Computed values

At the hybrid DFT (HSE06) level, B2NiPt [Pmn21, No. 31] shows a calculated band gap of 0.00 eV.
According to DFT (r2SCAN), PbSnTe2 [R3m, No. 160] (-2.4% [1-100] uniaxial strain) has a lowest q = 0 optical phonon frequency ν_opt (minus sign if imaginary) of 38.52 1/cm.
At the PBEsol+SOC level, AuIn2 [Fm-3m, No. 225] (+1.6% [111] uniaxial strain) shows a DOS within ~0.2 eV of E_F of 0.346 states/eV per atom, an avg. Fermi velocity v_F of 10.82 10⁵ m/s and a uniaxial normal stress (compression negative) of 0.920 GPa.
At the DFT (r2SCAN) level, CuIrLa [Imma, No. 74] shows a crystallographic density D_x of 11.91 g/cm3, a mean NN distance of 2.752 Å, a cell length a of 5.018 Å, a cell parameter along the b axis of 5.680 Å, a length of lattice vector c of 7.723 Å and a mean distance d_avg of the 6 nearest atoms from the Cu site of 2.640 Å.
At the DFT (r2SCAN) level, BaZnAlSi2 [I-4m2] shows an electrical resistivity at 300 K of 42.7 μΩ·cm.
According to DFT (r2SCAN), AuNaS [Cmcm, No. 63] has a mean atomic volume of 23.2 Å³ per atom.
According to r2SCAN+D3(BJ), PtSe6SnV [Cm, No. 8] has a crystallographic density D_x of 6.894 g/cm3, a mean NN distance of 2.537 Å, a cell length a of 19.48 Å, a cell parameter along the b axis of 3.695 Å, a length of lattice vector c of 5.612 Å and a conventional-cell β of 90.81 deg.
According to DFT (PBEsol), SZn [P63mc, No. 186] ((0001) biaxial strain, ε = +3%) has an E_strained − E_unstrained of 16.38 meV/atom and an avg. in-plane stress (+ = tension) of 4.382 GPa.
According to TASK, CaO6PtW [P312, No. 149] has a hole effective mass (harmonic mean over directions) of 1.992 m_e.
According to DFT (r2SCAN), In2SSnTe2 [P3m1, No. 156] (remark: without LO-TO splitting) has a highest optical phonon frequency at Γ of 172 1/cm.
At the DFT (r2SCAN) level, CdHgSeTe [Pm, No. 6] (+1.6% [001] uniaxial strain) (remark: without LO-TO splitting) shows a highest optical phonon frequency at Γ of 168 1/cm.
At the SCAN0 level, CrCu2S4 [P-42m, No. 111] ((001) biaxial strain, ε = +1%) shows a calculated band gap of 2.06 eV.
At the r2SCAN+D3(BJ) level, C2F6S [P21/m, No. 11] (4 GPa) shows a largest F–ligand distance in the first coordination shell of 1.563 Å and a volume change of -16.98 %.
At the DFT (r2SCAN) level, Al7As6P [R3m, No. 160] (constrained to the Ga7PAs6 lattice) shows a calculated minimum direct band gap of 2.576 eV.
At the rMS-RPBEl level, CsRb3S2 [P-4m2, No. 115] shows a hole effective mass (harmonic mean over directions) of 2.895 m_e.
According to RPA@r2SCAN, V5Os [Cmmm] has a ΔE_f of -0.27 eV per atom.
According to DFT (r2SCAN), AgAs2AuBa2 [Amm2, No. 38] has a cell length a of 9.071 Å, a cell parameter along the b axis of 4.600 Å, a length of lattice vector c of 7.962 Å, a crystallographic density D_x of 7.290 g/cm3, a mean NN distance of 2.931 Å and an average distance from Ag to its 3 nearest neighbors of 2.655 Å.
According to hybrid DFT (HSE06), YNi2Al [P63/mmc] (on the lattice of ScNi2Al) has a calculated band gap of 0.00 eV.
At the DFT (LDA) level, D019 Ti3In [P63/mmc] shows a DOS within ~0.4 eV of E_F of 1.321 states/eV per atom.
At the DFT (r2SCAN) level, SrAgPt2Sn [I-4m2] (on the lattice of SrMgPt2Sn) shows a ρλ product along [001] of 15.43 10⁻¹⁶ Ω m².
At the mTASK level, AsB3O6 [C2, No. 5] shows a hole effective mass (harmonic mean over directions) of 3.630 m_e.
According to PET-OMat-S (machine-learned potential), CaCuAs [P63/mmc] has a mean atomic volume of 20.2 Å³ per atom.
When AlAsO4 (trigonal, P3121) is measured, the refractive index is 1.596 (at 589.6 nm). At the HSE06+BSE level, AlAsO4 [Fd-3m, No. 227] shows a n at 589 nm including e–h interaction of 1.868.
According to HSE06+D3, Cl3F [Cmc21, No. 36] (6 GPa) has a calculated band gap of 3.79 eV.